Computed values

Task: estimate the r2SCAN+rVV10 result for Ta(NMe2)5 adsorbed on bare W(110) (coverage 0.88 per nm², intact) (remark: partly dissociated, with a bond stretched by over 18%; at best metastable, as a reacted form is lower in r2SCAN+rVV10).
Answer: closest bonding distance of adsorbate Ta to surface W 2.93 angstrom, closest bonding distance of adsorbate C to surface W 2.63 angstrom, closest bonding distance of adsorbate N to surface W 2.19 angstrom, closest bonding distance of adsorbate H to surface W 2.07 angstrom, largest Ta-N bond length change upon adsorption 0.499 angstrom and largest C-H bond length change upon adsorption 0.036 angstrom